Calculated properties

| compound | space group | case | theory | remark | result | experiment |
|---|---|---|---|---|---|---|
| sodium ditellurite (Na2Te2O5) | C2/c | N_O, Wyck. 8f, x/a = 0.15, y/b = 0.5, z/c = 0.25 | hybrid DFT (HSE06) | further charges may be stable | (+3/-1) defect level above the top of the valence band 1.17 eV; (+3/-1) defect level below the bottom of the conduction band 2.92 eV | - |
| Cu2Al2TeSe3 | C2 | Si_Al | DD-RSH-CAM | - | (+1/0) defect level above the top of the valence band 1.94 eV; (+1/0) defect level below the bottom of the conduction band 0.76 eV; (0/-1) defect level above the top of the valence band 2.03 eV; (0/-1) defect level below the bottom of the conduction band 0.67 eV | - |
| petedunnite (CaZnSi2O6) | C2/c | Si vacancy | hybrid DFT (HSE06) | - | (-3/-4) defect level above the top of the valence band 5.17 eV; (-3/-4) defect level below the bottom of the conduction band 1.00 eV | - |
| CaV2O6 | C2/m | interstitial V | r2SCAN with HSE06 band edges | - | (+4/+3) defect level above the top of the valence band 1.45 eV; (+4/+3) defect level below the bottom of the conduction band 3.06 eV; (+1/0) defect level above the top of the valence band 3.28 eV; (+1/0) defect level below the bottom of the conduction band 1.23 eV; (0/-1) defect level above the top of the valence band 3.55 eV; (0/-1) defect level below the bottom of the conduction band 0.95 eV | - |
| aluminum arsenide (AlAs) | F-43m | sulfur hopping between interstitial positions, zinc-blende, q = 0 | DFT (r2SCAN) | - | migration barrier for 3D diffusion 0.85 eV | - |
| Ti3Zn2O(100) slab | P4_132 | top layer Ti, then Zn | DFT (r2SCAN) | - | magnetization integrated within the sphere around each topmost Ti atom 0.81 μB | - |
| B2 LaMg(110) slab | Pm-3m | top layer LaMg, then LaMg | DFT (r2SCAN) | - | out-of-plane displacement of outer magnesium atoms (positive away from the slab centre) -0.17 Å; out-of-plane displacement of outer lanthanum atoms (positive away from the slab centre) 0.00 Å | - |
| vanadium dioxide(R) | - | (101) surface plane, top layer O, then V | DFT (r2SCAN) | - | vacuum work function 5.17 eV | VO2 (P21/c): work function 4.81 eV |